Density: calculated and measured

### cubic Rb2Se
| source | value | notes |
|---|---|---|
| DFT (PBEsol) | 3.296 g/cm³ | calculated |
| r2SCAN meta-GGA | 3.179 g/cm³ | calculated |
| HSE06 hybrid DFT | 3.16 g/cm³ | calculated |
| DFT (PBE) | 3.1 g/cm³ | calculated |
| LAK | 3.2 g/cm³ | calculated |
| measured | 3.22 g/cm³ | - |
| measured | 3.16 g/cm³ | cubic |

### zinc-blende InP
| source | value | notes |
|---|---|---|
| DFT-LDA | 4.881 g/cm³ | calculated |
| HSE06 hybrid DFT | 4.71 g/cm³ | calculated |
| r2SCAN meta-GGA | 4.7 g/cm³ | calculated |
| DFT (PBEsol) | 4.768 g/cm³ | calculated |
| DFT (PBE) | 4.577 g/cm³ | calculated |
| measured | 4.787 g/cm³ | 300 K |
| measured | 4.81 g/cm³ | - |
| measured | 4.784 g/cm³ | - |

### HfCl4 (P2/c)
| source | value | notes |
|---|---|---|
| r²SCAN+D3(BJ) | 3.964 g/cm³ | calculated |
| r2SCAN meta-GGA | 3.65 g/cm³ | calculated |
| r²SCAN+rVV10 | 3.97 g/cm³ | calculated |
| rev-vdW-DF2 | 3.936 g/cm³ | calculated |
| PBE+D3(BJ) | 3.899 g/cm³ | calculated |
| measured | 3.9 g/cm³ | - |

### ZrBe5 (P6/mmm)
| source | value | notes |
|---|---|---|
| DFT (PBE) | 3.629 g/cm³ | calculated |
| r2SCAN meta-GGA | 3.63 g/cm³ | calculated |
| r²SCAN+rVV10 | 3.64 g/cm³ | calculated |
| DFT (PBEsol) | 3.685 g/cm³ | calculated |
| measured | 3.598 g/cm³ | X-ray density |

### NaSr4B3N6 (Im-3m)
| source | value | notes |
|---|---|---|
| r²SCAN+rVV10 | 3.85 g/cm³ | calculated |
| DFT (PBEsol) | 3.88 g/cm³ | calculated |
| DFT (PBE) | 3.73 g/cm³ | calculated |
| r2SCAN meta-GGA | 3.8 g/cm³ | calculated |
| measured | 3.754 g/cm³ | cubic, calculated from X-ray cell |

### ilmenite AgBiO3
| source | value | notes |
|---|---|---|
| r2SCAN meta-GGA | 8.23 g/cm³ | calculated |
| DFT (PBEsol) | 8.409 g/cm³ | calculated |
| r²SCAN+rVV10 | 8.41 g/cm³ | calculated |
| HSE06 hybrid DFT | 8.04 g/cm³ | calculated |
| DFT (PBE) | 7.89 g/cm³ | calculated |
| measured | 8.18 g/cm³ | ilmenite-type, 296 K, from unit cell, neutron powder diffraction |

### RhP3 (Im-3)
| source | value | notes |
|---|---|---|
| r2SCAN meta-GGA | 5.03 g/cm³ | calculated |
| DFT (PBE) | 4.97 g/cm³ | calculated |
| measured | 5.05 g/cm³ | skutterudite, 298 K, X-ray density |
| measured | 5.087 g/cm³ | x-ray |
| measured | 5.16 g/cm³ | CoAs3 type |

### BaGe2As2 (P42mc)
| source | value | notes |
|---|---|---|
| r2SCAN meta-GGA | 5.34 g/cm³ | calculated |
| HSE06 hybrid DFT | 5.35 g/cm³ | calculated |
| r²SCAN+rVV10 | 5.43 g/cm³ | calculated |
| measured | 5.37 g/cm³ | single crystal, measured density |